Simulation summary

* bare (100) face of TiN, C atom (in C6H18HfN3; bonded to 3 H and N; one of 6 alike) of the adsorbed product of the step Hf(NMe2)4 → Hf(NMe2)3* + NMe2*, adsorption density 0.86 nm⁻²: r2SCAN ΔSCF on r2SCAN+rVV10 geometries (remark: not checked against measurements; the program warned about the relaxation's electronic state; the product may have lower forms) initial-state C 1s binding-energy shift vs. C bound to 3 H and N in gas-phase TDMAH, after adding the adsorbate-free substrate's work function 0.48 eV
* pristine Ru(0001), C atom (in C14H17Ru; bonded to 2 H and 2 C; one of 2 alike) of the adsorbed product of the step Ru(EtCp)2 → C14H17Ru* + H* (Ru(EtCp)2 dissociates at a C-H bond of an ethyl's CH3), adsorption density 0.99 nm⁻²: r2SCAN ΔSCF on r2SCAN+rVV10 geometries (remark: not checked against measurements; the product may have lower forms) initial-state part of the C 1s shift (relative to C bonded to 2 H and 2 C in gaseous Ru(EtCp)2, after adding the adsorbate-free surface's work function) 1.95 eV
* pristine Mo(110), C atom (bonded to 3 H and C) of intact adsorbed BuNH2, adsorption density 0.89 nm⁻²: r2SCAN ΔSCF on r2SCAN+rVV10 geometries (remark: not checked against measurements) initial-state part of the C 1s shift (relative to C bonded to 3 H and C in gaseous BuNH2, after adding the adsorbate-free surface's work function) 0.96 eV
* clean (100) surface of silicon with p(2×2) ordering of buckled dimers, C atom (in C5MoO5; bonded to O and Mo; one of 5 alike) of reacted Mo(CO)6 (split into C5MoO5 (on Si) and CO (on Si)), adsorption density 0.85 nm⁻²: r2SCAN ΔSCF on r2SCAN+rVV10 geometries (remark: not checked against measurements; other products may be lower) initial-state part of the C 1s shift (relative to C bonded to O and Mo in gaseous hexacarbonylmolybdenum) 0.16 eV
* bare (0001) surface of α-Al2O3, C atom (in C5HF6O2; bonded to H and 2 C) of reacted hexafluoroacetylacetone (enol) (split into C5HF6O2 (on Al) and H (on O)), adsorption density 0.73 nm⁻²: r2SCAN ΔSCF on r2SCAN+rVV10 geometries (remark: not checked against measurements; other products may be lower) initial-state part of the C 1s shift (relative to C bonded to H and 2 C in gaseous Hhfac) 0.13 eV